Calculated properties

| compound | symmetry | case | functional | remark | result |
|---|---|---|---|---|---|
| added Zn atom in a-Al3O3N | - | charge +1, Fermi level at mid-gap, mean over cells' lowest sites | PBEsol on r²SCAN geometries | not checked against measurements; a learned potential made the glass; the glass settled further in some cells | dissolution energy relative to bulk Zn 1.96 eV; solution energy relative to a free zinc atom 0.37 eV |
| a-SiOCN (11 at.% H, Si40O40N18C10H14 supercell) | - | one Ne atom, at one cell's lowest site, centred 2.65 Å from the nearest atom of the undisturbed glass, closest contact Ne to H 2.65 Å | PBE0-D3(BJ) on r²SCAN+rVV10 geometries | not checked against measurements; the glass is a bond-switching model | E_sol (vs. free gas, < 0 if bound) -0.09 eV |
| added Mo atom in a-Zr41Si11N48 | - | relaxed from the largest voids, mean over sites | RPBE on r²SCAN geometries | not checked against measurements; a learned potential made the glass; the glass settled further at some sites | dissolution energy relative to bulk Mo 1.27 eV |
| dititanium nitride | P4₂/mnm | Ag substituting for N, rich limits from the elemental reference phases or the onset of spontaneous vacancy formation, neglecting secondary compound phases | optB86b-vdW on r²SCAN geometries | not checked against measurements | heat of solution of bulk silver at the Ti-rich limit 4.69 eV; heat of solution of bulk silver at the N-rich limit 9.04 eV |
| orthorhombic NiSi | Pnma | point defect Na(i) | optB86b-vdW on r²SCAN geometries | not checked against measurements; it pushes an atom of Ni off its site | dissolution energy of Na, referenced to bulk Na 3.88 eV |
| interstitial Sn in a-SiN:H with 20 at.% H | - | charge 0, mean over cells' lowest sites | DD-PBE0 on r²SCAN geometries | not checked against measurements; the glass is a bond-switching model; the guest binds to a flaw of the glass in some cells | solution energy relative to a free tin atom -1.27 eV |
| added Cu atom in a-Ta2O5 | - | charge +1, Fermi level at mid-gap, mean over cells' lowest sites | DD-PBE0 on r²SCAN geometries | not checked against measurements; a learned potential made the glass | solution energy relative to a free copper atom -3.27 eV |
| hexagonal TaSi2 | P6222 | point defect Mg(Si) | PBEsol on r²SCAN geometries | not checked against measurements | defect formation energy of dissolved Mg, chemical potentials fixed by bulk Mg and bulk Si 1.50 eV |
| hexagonal NbN | P-6m2 | point defect W(i) | RPBE on r²SCAN geometries | not checked against measurements | dissolution energy of W, referenced to bulk W 11.47 eV |
| cubic IrAl | Pm-3m | V_Al–O complex, O next to 4 Al and 1 Ir, one Ir atom moved from its own site to a site of Al, including the vacancy's formation, O taken from O2 gas, removed Al referred to the pure element | r²SCAN+rVV10 on rescaled r²SCAN geometries | not checked against measurements; the real crystal is probably full of vacancies, unlike this ideal one | solution energy E_sol excluding zero-point energy 1.90 eV; zero-point-corrected dissolution energy (zero-point term from r²SCAN) 1.91 eV |
| P2O5-SiO2 glass with an atomic ratio Si:P of 8:1 (model composition Si32P4O74) | - | one NO molecule, at one cell's lowest site, centred 2.73 Å from the nearest atom of the undisturbed glass, closest contact N to O 2.63 Å | r²SCAN on r²SCAN+rVV10 geometries | not checked against measurements; the glass is a bond-switching model; the search can miss sites where the gas takes an electron or reacts | E_sol (vs. free gas, < 0 if bound) -0.10 eV |
| amorphous SiBCN with 8% H (modelled as Si28B24N54C8H10) | - | one triplet O2 molecule, at one cell's lowest site, centred 2.66 Å from the nearest atom of the undisturbed glass, closest contact O to H 2.27 Å | r²SCAN+rVV10 | not checked against measurements; the glass is a bond-switching model; the search can miss sites where the gas takes an electron or reacts; another electronic state may be lower; a lower site may be missing | E_sol (vs. free gas, < 0 if bound) -0.33 eV; zero-point energy correction to the solution energy 0.01 eV |